compound, space group, case, observed, theory, remark, result
Bi2Ge3O9, "P6_3/m, No. 176", "(11-20) biaxial strain, ε∥ = -3.6%, ε⊥ = 0", -, HSE06+D3(BJ), -, calculated smallest direct gap 4.446 eV
BeCd5S6, P3m1, -, -, hybrid DFT (HSE06), -, volume per atom 23.7 Å^3/atom
MoWIr6Ge8, R3, at 4 GPa, -, DFT (r2SCAN), -, a-axis lattice constant 6.961 Å; c lattice constant 17.22 Å; crystal density 13.88 g/cm^3; average distance from each atom to its closest neighbor 2.440 Å; minimum first-shell distance around Ir 2.425 Å; maximum first-shell bond length around iridium 2.497 Å
epsilon-Ti2N, P42/mnm, -1.2% biaxial strain in the (110) plane, "unstrained Ti2N (P42/mnm): density = 4.91 g/cm³ (X-ray density); unstrained Ti2N (β, TiO2 type, P42/mnm): a = 4.946, c = 3.03 Å", DFT (r2SCAN), -, a-axis lattice constant 4.930 Å; c lattice constant 2.991 Å; crystal density 5.015 g/cm^3; average distance from each atom to its closest neighbor 2.058 Å; minimum first-shell distance around Ti 2.050 Å; maximum first-shell bond length around titanium 2.084 Å
SiF4, C2/c, -, -, r2SCAN+D3(BJ), doubtful, a-axis lattice constant 8.800 Å; lattice parameter b 4.237 Å; c lattice constant 8.171 Å
PtPd6Cu, "P4/mmm, No. 123", -, -, PET-OMat-S (machine-learned potential), without LO-TO splitting, highest optical phonon frequency at Γ 214 cm-1
LaZnAl2Ga, "I4mm, No. 107", -, -, vdW-DF-C09, -, D(E) averaged from about 0.2 eV below to about 0.2 eV above EF 0.345 states/eV per atom
LaYSbP, "R3m, No. 160", -, -, HISS, -, volume per atom 28.5 Å^3/atom
Co7Au, "Fm-3m, No. 225", -, -, DFT (PBEsol), doubtful: the cell is unstable against strain in DFT, polycrystalline P-wave velocity 5.779 km/s; transverse sound velocity vt of the polycrystalline aggregate 3.069 km/s; θD^el 455.7 K
Cd3Zn2Se3Te2, "Cm, No. 8", -2.25% [100] uniaxial strain, -, DFT (r2SCAN), -, calculated band-gap energy 0.94 eV
Al2TaNbO8, "Cm, No. 8", (100) in-plane biaxial strain of -1%, -, DFT (PBEsol), -, volume per atom 11.6 Å^3/atom
LaPtGeSi, Cmcm, -, -, PET-OMat-S (machine-learned potential), -, formation energy per atom -1.05 eV atom⁻¹